Computed values

At the DFT-PBE level, BeSc3PS4 (P-43m, no. 215) shows an electron effective mass m* of 1.27 m0. At the EAM (force field) level, AlCoPtNi (Pmm2, no. 25) shows a G_Hill of 46.78 GPa, a modulus of elasticity (Hill average) of 127.4 GPa, a Hill-averaged Poisson ratio of 0.361, a speed of sound (longitudinal, polycrystalline) of 4.470 km s⁻¹, a polycrystalline transverse sound velocity of 2.083 km s⁻¹ and a Debye characteristic temperature from elastic data of 296.4 K. At the MACE-MPA-0 (machine-learned potential) level, TiTaNb5N7 (Cm, no. 8) shows a mean atomic volume of 11 Å3/atom. At the DFT-PBEsol level, ZrTaC2 (R-3m, no. 166) shows a mean atomic volume of 12 Å3/atom. At the DFT-PBE level, Hf3ZrN2 (Amm2, no. 38) shows a cell length a of 3.266 angstrom, a cell length b of 7.552 angstrom, a lattice parameter c of 7.621 angstrom, a mass density of 11.57 g/cm³, a mean nearest-neighbour (NN) spacing of 2.239 angstrom and a shortest center-to-vertex distance in the N coordination polyhedron of 2.232 angstrom. At the GFN1-xTB (tight binding) level, a sheet of TiSSe (+2.4% uniaxial strain in its plane, at right angles to a shortest lattice vector) shows a ΔE vs. the undeformed cell of 2.399 meV/atom and a uniaxial stress as force per unit width (positive for tension) of 0.990 N/m. According to PET-MAD-S 1.6 (machine-learned potential), ScGaAl2N4 (P-42m, no. 111) (at 15 GPa) has a mean atomic volume of 11 Å3/atom. At the r²SCAN+D3(BJ) level, a 2D sheet of Ga6TeSe2S3 (+0.8% uniaxial strain along a shortest lattice vector) (remark: doubtful) shows an electron affinity χ of 4.0 eV.